Simulation summary

r2SCAN+rVV10 predicts that an O atom (in N2O; bonded to N, and to Si of the surface) of reacted N2O (turned into CH3N2O (with CH3 from the slab, on Si)) on Si(111), with one CH3 on each top Si atom (coverage 0.87 per nm²) (remark: other products may be lower) has a bond length O-N of 1.44 Å, a bond length O-Si (to the surface) of 1.72 Å and a height above the adsorbate-free surface's top heavy atom of -0.3 Å.